an N vacancy near the interface of Si3N4 on the polar faces of Al0.25Ga0.75N (3.4 Å into the amorphous Si3N4 from interface 1, the metal face, (0001), of Al0.25Ga0.75N against Si3N4, at a site bonded to 3 Si) was studied in TASK (remark: one site in one model; shallow levels aren't counted; includes a wider rearrangement of the stack), where its stable charge with the Fermi level at the VBM of Al0.25Ga0.75N equals 1 e and its stable charge with the Fermi level at the CBM of Al0.25Ga0.75N equals -1 e.
an O vacancy near the interface of Al2O3 on Al0.25Ga0.75N(0001) (1.1 Å into the amorphous Al2O3 from interface 2, the N face, (000-1), of Al0.25Ga0.75N against Al2O3, at a site bonded to 3 Al) was studied in DFT (r2SCAN) (remark: one site in one model; shallow levels aren't counted; a nearby site is lower; a lower state of another sort isn't counted; the defect moves or rebonds away from this site; a lower structure may be missing), where its stable charge with the Fermi level at the VBM of Al0.25Ga0.75N equals 2 e and its stable charge with the Fermi level at the CBM of Al0.25Ga0.75N equals 0.00 e.